formula; symmetry; method; result
Tl5Rh2Cl12; C2/m; r2SCAN+rVV10; "states at the Fermi level per eV per atom of its element (Tl 6s) 0.090; states at the Fermi level per eV per atom of its element (Tl 6p) 0.019; states at the Fermi level per eV per atom of its element (Rh 4d) 0.26; states at the Fermi level per eV per atom of its element (Cl 3p) 0.068"
PdLa5Se4; I4/mmm, No. 139; r2SCAN+rVV10; "states at the Fermi level per eV per atom of its element (La 5d) 1.00; states at the Fermi level per eV per atom of its element (La 4f) 0.15; states at the Fermi level per eV per atom of its element (Pd 4d) 0.20; states at the Fermi level per eV per atom of its element (Se 4p) 0.059"
ZnAu4Ba7; Cm, No. 8; DFT-r2SCAN; "states at the Fermi level per eV per atom of its element (Ba 5d) 0.76; states at the Fermi level per eV per atom of its element (Au 5d) 0.023; states at the Fermi level per eV per atom of its element (Zn 3d) 0.004"
CuAgLiBr4; Imma, No. 74; r2SCAN+U+rVV10; "states at the Fermi level per eV per atom of its element (Ag 4d) 0.092; states at the Fermi level per eV per atom of its element (Cu 3d) 0.16; states at the Fermi level per eV per atom of its element (Br 4p) 0.088"
InPdBa; P2_13, No. 198; DFT-r2SCAN; "states at the Fermi level per eV per atom of its element (Ba 5d) 0.53; states at the Fermi level per eV per atom of its element (Pd 4d) 0.17; states at the Fermi level per eV per atom of its element (In 5s) 0.059; states at the Fermi level per eV per atom of its element (In 5p) 0.77"
ZnPtCoZr; F-43m, No. 216; DFT-r2SCAN; "states at the Fermi level per eV per atom of its element (Zr 4d) 0.51; states at the Fermi level per eV per atom of its element (Co 3d) 0.22; states at the Fermi level per eV per atom of its element (Pt 5d) 0.15; states at the Fermi level per eV per atom of its element (Zn 3d) 0.008"
In2AuLa8; C2/m, No. 12; DFT-r2SCAN; "states at the Fermi level per eV per atom of its element (La 5d) 0.83; states at the Fermi level per eV per atom of its element (La 4f) 0.10; states at the Fermi level per eV per atom of its element (Au 5d) 0.090; states at the Fermi level per eV per atom of its element (In 5s) 0.014; states at the Fermi level per eV per atom of its element (In 5p) 0.20"
AuIr4La2Sb3; P-4m2, No. 115; DFT-r2SCAN; "states at the Fermi level per eV per atom of its element (La 5d) 0.32; states at the Fermi level per eV per atom of its element (La 4f) 0.063; states at the Fermi level per eV per atom of its element (Ir 5d) 0.35; states at the Fermi level per eV per atom of its element (Au 5d) 0.096; states at the Fermi level per eV per atom of its element (Sb 5s) 0.013; states at the Fermi level per eV per atom of its element (Sb 5p) 0.17"
Al5Pt3Sr2; Cmc2_1, No. 36; DFT-r2SCAN; "states at the Fermi level per eV per atom of its element (Sr 4d) 0.49; states at the Fermi level per eV per atom of its element (Pt 5d) 0.21; states at the Fermi level per eV per atom of its element (Al 3p) 0.47"
TlLa2Ge2; P4/mbm, No. 127; DFT-r2SCAN; "states at the Fermi level per eV per atom of its element (La 5d) 0.57; states at the Fermi level per eV per atom of its element (La 4f) 0.058; states at the Fermi level per eV per atom of its element (Tl 6s) 0.11; states at the Fermi level per eV per atom of its element (Tl 6p) 0.25; states at the Fermi level per eV per atom of its element (Ge 4s) 0.025; states at the Fermi level per eV per atom of its element (Ge 4p) 0.17"
Ti3PdC2; P63/mmc; DFT-r2SCAN; "states at the Fermi level per eV per atom of its element (Ti 3d) 1.00; states at the Fermi level per eV per atom of its element (Pd 4d) 0.29; states at the Fermi level per eV per atom of its element (C 2p) 0.10"
AlRhCoMg; F-43m, No. 216; DFT-r2SCAN; "states at the Fermi level per eV per atom of its element (Co 3d) 0.40; states at the Fermi level per eV per atom of its element (Rh 4d) 0.20; states at the Fermi level per eV per atom of its element (Al 3p) 0.26"